Task: estimate the MACE-MPA-0 (machine-learned potential) result for SnGeSi₂O₈ (space group Pmmm).
Answer: atomic volume 9.6 Å^3/atom

Q: What does r²SCAN give for Ca2ScNbO6 (space group P4/mmm)?
A: The formation energy is -3.29 eV atom⁻¹.

Q: What does TPSS give for MnFeNi6 (space group P4/mmm) (+3.6% biaxial strain in the (110) plane)?
A: The net spin moment is 1.26 Bohr magnetons per atom.

Q: What does LDA give for CaMnAsBi (space group I4/mmm)?
A: The highest spin magnetic moment among all atomic sites is 3.955 μ_B.

Q: What does optB88-vdW give for delafossite LuAgO₂ ([112̄0] axis strained uniaxially by +1.5%)?
A: The atomic volume is 16.0 Å^3/atom.

Task: estimate the EAM (force field) result for MoFe₂Al (space group I4/mmm) ((001) plane strained biaxially by -4.5%) (remark: doubtful).
Answer: E_strain 27.61 meV per atom and mean in-plane stress σ∥ (positive = tensile) -6.510 GPa

Q: What does SCAN give for InBP₂ (space group C2/m) (remark: doubtful: it includes the strain energy of another functional's geometry)?
A: The formation energy is -0.03 eV atom⁻¹.

Task: estimate the PBE result for fluorite-type PbF₂.
Answer: lowest q = 0 optical phonon frequency ν_opt (minus sign if imaginary) 98.56 cm⁻¹, ε∞ (isotropic average) 3.287, orientationally averaged refractive index in the long-wavelength limit 1.813 and birefringence (ne − no) 0.000
In experiments on PbF2 (Fm-3m), the electronic permittivity is 2.9 (fluorite, approximate value) and the refractive index is 1.73 (cubic, at 2000 nm).

Q: What does LDA give for PtZnAl₄ (space group I422) ([001] axis strained uniaxially by -1.6%)?
A: The theoretical band gap is 0.00 eV.

Q: What does BLYP give for NaAgBr₂ (space group P4/mmm)?
A: The C13 is 17.01 GPa, the C33 is 42.50 GPa, the C44 is 7.44 GPa, the Poisson's ratio (Voigt–Reuss–Hill average) is 0.338, the isotropic aggregate VP is 2.963 km s⁻¹ and the isotropic aggregate VS is 1.467 km s⁻¹.

Q: What does LDA give for MnFe₂Ni₉ (space group Cmmm) (under an applied pressure of 6 GPa)?
A: The average DOS within approximately ±0.4 eV of the Fermi level is 0.970 states/eV per atom, the DOS spin polarization near EF is -20.31 % and the highest spin magnetic moment among all atomic sites is 2.938 μ_B.

Q: What does PBE give for CuYS2 (space group I-42d)?
A: The electron effective mass m* is 0.88 m0.

Q: What does PBE+U give for Ca₂NiB₆O₁₂ (space group R3̄)?
A: The formation energy is -2.83 eV atom⁻¹.

Task: estimate the PBEsol result for Suzuki-type Na₆MnCl₈ ([110] axis strained uniaxially by -3%).
Answer: net spin moment 0.33 Bohr magnetons per atom

Q: What does MACE-MPA-0 (machine-learned potential) give for CdZnSiO₄ (space group Imma)?
A: The formation energy is -1.80 eV atom⁻¹.

Task: estimate the MACE-MPA-0 (machine-learned potential) result for Li₂SbNbO₆ (space group P4/mmm).
Answer: lowest q = 0 optical phonon frequency ν_opt (minus sign if imaginary) -220.9 cm⁻¹

Task: estimate the LDA result for Mn₆SnBi (space group P6̄m2) (-3% biaxial (112̄0) strain at constant perpendicular cell length).
Answer: net spin moment 1.32 Bohr magnetons per atom

Q: What does PBEsol give for forsterite (Mg2SiO4) (space group Pnma)?
A: The formation energy is -2.93 eV atom⁻¹.
Experimentally, it has a formation enthalpy of -2174 kJ/mol (298 K).

Q: What does PBE give for In2B2SbAs2P (space group Pmm2)?
A: The theoretical band gap is 0.00 eV.

Task: estimate the LDA result for Sc6InN7 (space group Immm) (+4.5% shear strain between [100] and [001]).
Answer: E_strain 10.26 meV per atom and τ 6.579 GPa

Q: What does RPBE give for hcp Sc (space group P63/mmc)?
A: The direction-averaged Drude plasma frequency is 3.767 eV, the Drude plasma frequency for light polarized in the basal plane is 3.066 eV, the intraband plasma energy for polarisation parallel to the c axis is 4.874 eV, the ⟨ρλ⟩ (orientational average) is 9.036 10⁻¹⁶ Ω m², the ρ0λ within the basal plane is 14.34 10⁻¹⁶ Ω m² and the c-axis resistivity scaling figure of merit (ρ0λ) is 5.193 10⁻¹⁶ Ω m².

Q: What does r2SCAN+SOC give for Ti₂Si₄C₅ (space group R3̄m)?
A: The theoretical band gap is 0.00 eV.

Task: estimate the PET-OMat-S+D3(BJ) (machine-learned potential) result for SnGe₃O₈ (space group Immm) ([010] axis strained uniaxially by +0.8%).
Answer: E_strain 0.693 meV per atom and longitudinal stress in uniaxial tension (+) or compression (−) 2.662 GPa

Q: What does HSE06@PBE give for SiGe (space group Ama2) ([010] axis strained uniaxially by +2%)?
A: The theoretical lowest direct bandgap is 1.012 eV.

Q: What does r²SCAN give for Cu2Se (space group Pn-3m) (at 4.5 GPa) (remark: doubtful)?
A: The hole conductivity effective mass (directional harmonic mean) is 0.636 m0.
Experiment gives Cu2Se (phase not stated) at ambient pressure a hole mass of 0.5 m_e (300 K).

Task: estimate the PBEsol result for Pb₂HfSnO₆ (space group P4/mmm).
Answer: bulk modulus B 173 GPa

Task: estimate the PBE+D3(BJ) result for WMo3S8 (space group Imm2) (-2.25% biaxial strain in the (010) plane).
Answer: theoretical lowest direct bandgap 1.350 eV

Task: estimate the SevenNet-0 (machine-learned potential) result for LuYSn₆ (space group P4/mmm).
Answer: C11 58.90 GPa, C12 60.70 GPa, C13 56.03 GPa, C33 60.94 GPa and C44 10.20 GPa

Q: What does EAM (force field) give for L12 PdAu₃ ([001] axis strained uniaxially by -3%)?
A: The lowest q = 0 optical phonon frequency ν_opt (minus sign if imaginary) is 77.84 cm⁻¹.

Q: What does PBEsol give for Zn2SSe (space group R3m)?
A: The structural energy difference relative to the P3m1 form is -0.91 meV per atom.

Q: What does CHGNet 0.3.0 (machine-learned potential) give for δ-WN (space group P-6m2) (+2% biaxial strain in the (0001) plane)?
A: The E_strain is 8.706 meV per atom and the mean in-plane stress σ∥ (positive = tensile) is 6.124 GPa.

Task: estimate the PBEsol result for TiSiC2 (space group R3m) (-1.5% biaxial strain in the (0001) plane).
Answer: atomic volume 11.3 Å^3/atom